{"compound": "Ca3BN3", "space_group": "P4/mmm", "method": "r²SCAN", "magnetization M [μB/atom]": 0.00}